Calculated properties

[Meep, on r2SCAN] cubic BaInO3 [Pm-3m, No. 221]: polarization extinction ratio (PER) of the wire grid at 248 nm = 2.6 dB, WGP transmission T (λ = 248 nm) = 86 %
[Meep, on r2SCAN] orthorhombic Y2CdPb3 [Cmmm, No. 65]: polarization extinction ratio (PER) of the wire grid at 248 nm = 23.5 dB, WGP transmission T (λ = 248 nm) = 48 %